| crystal | system | theory | remark | result |
|---|---|---|---|---|
| the transition state for diffusion of S into the stepped Mo(321) surface | 1.8 S atoms/nm², between its most stable site on the surface and that 2.15 to 4.3 Å deep | rev-vdW-DF2 | the saddle leads to a state with a displaced host atom | S z-coordinate relative to the top atoms of the clean slab (positive towards vacuum) -1.98 Å; d_min(S–Mo) 2.24 Å; S Bader charge -1.04 e |
| substitutional S at a top-layer Al site of the Al-terminated NiAl(100) surface | - | rev-vdW-DF2 | metastable, as the impurity lies over 1 eV lower away from the site | S z-coordinate relative to the top atoms of the clean slab (positive towards vacuum) -0.18 Å; S off-centering distance 0.18 Å; d_min(S–Ni) 2.30 Å; d_min(S–Al) 2.70 Å; S Bader charge -0.77 e; largest host-lattice atomic displacement u_max 0.11 Å |
| one S_Si substitutional defect at 0.3 Å depth under the C49-TiSi2(021) surface with Si termination | axes a < c < b, S relaxes off the site | rev-vdW-DF2 | the real surface would probably be partly covered by its own adatoms | S z-coordinate relative to the top atoms of the clean slab (positive towards vacuum) 0.51 Å; S off-centering distance 1.71 Å; d_min(S–Si) 2.15 Å; d_min(S–Ti) 2.54 Å; S Bader charge -1.12 e; largest host-lattice atomic displacement u_max 0.20 Å |